{"formula": "PuOBr2", "sg": "Immm, orthorhombic", "xc": "r²SCAN+rVV10", "electron effective mass [electron masses]": 3.40}
{"formula": "Ba2MnMoO6", "sg": "R-3m, rhombohedral", "xc": "r²SCAN+U", "electron effective mass [electron masses]": 1.80}
{"formula": "RbNa3WO5", "sg": "C2/m, monoclinic", "xc": "r2SCAN", "electron effective mass [electron masses]": 5.80}
{"formula": "Na3BiCl6", "sg": "R-3", "xc": "r²SCAN+rVV10", "electron effective mass [electron masses]": 1.90}
{"formula": "CoTc2O8", "sg": "P-3m1, trigonal", "xc": "r²SCAN+U+rVV10", "electron effective mass [electron masses]": 7.10}
{"formula": "Tb3Si2O6Cl5", "sg": "C2/m, monoclinic", "xc": "r2SCAN", "electron effective mass [electron masses]": 1.70}
{"formula": "HfFeRuGe", "sg": "F-43m, cubic", "xc": "r2SCAN", "electron effective mass [electron masses]": 1.20}
{"formula": "Ba4LaTiNb3O15", "sg": "P3m1, trigonal", "xc": "r2SCAN", "electron effective mass [electron masses]": 1.90}
{"formula": "NiSn(BO3)2", "sg": "R-3, rhombohedral", "xc": "r²SCAN+U", "electron effective mass [electron masses]": 0.64}
{"formula": "AcCu2GaS4", "sg": "I222", "xc": "r2SCAN", "electron effective mass [electron masses]": 0.48}
{"formula": "CaPaMo2O8", "sg": "I-4, tetragonal", "xc": "r²SCAN+U", "electron effective mass [electron masses]": 6.30}
{"formula": "AuAt", "sg": "C2/m, monoclinic", "xc": "r²SCAN+rVV10", "electron effective mass [electron masses]": 0.27}
{"formula": "Sr3Ce2HfN6", "sg": "C2/m, monoclinic", "xc": "r2SCAN", "electron effective mass [electron masses]": 0.74}
{"formula": "MgGeBr4", "sg": "R-3m, rhombohedral", "xc": "r²SCAN+rVV10", "electron effective mass [electron masses]": 0.43}
{"formula": "CsK4ReO6", "sg": "C2/m", "xc": "r2SCAN", "electron effective mass [electron masses]": 1.50}
{"formula": "KSrYCl6", "sg": "P-31c, trigonal", "xc": "r²SCAN+rVV10", "electron effective mass [electron masses]": 4.00}
{"formula": "TlCaPO4", "sg": "P21/m", "xc": "r²SCAN+rVV10", "electron effective mass [electron masses]": 0.81}
{"formula": "Rb2(O2)Br2", "sg": "P-3m1, trigonal", "xc": "r²SCAN+rVV10", "electron effective mass [electron masses]": 32.00}
{"formula": "Ca2MnTaO6", "sg": "P2_1/m, monoclinic", "xc": "r²SCAN+U", "electron effective mass [electron masses]": 1.90}
{"formula": "Li5Ni7O12", "sg": "C2, monoclinic", "xc": "r²SCAN+U", "electron effective mass [electron masses]": 2.70}
{"formula": "Ca2Nb2O7", "sg": "P21", "xc": "r2SCAN", "electron effective mass [electron masses]": 2.00}
{"formula": "Na4VO4(OH)", "sg": "Pnma, orthorhombic", "xc": "r2SCAN", "electron effective mass [electron masses]": 8.00}
{"formula": "InSnBr3", "sg": "R-3, rhombohedral", "xc": "r²SCAN+rVV10", "electron effective mass [electron masses]": 0.89}
{"formula": "Rb3AgNp2S6", "sg": "C2/m, monoclinic", "xc": "r²SCAN+rVV10", "electron effective mass [electron masses]": 14.00}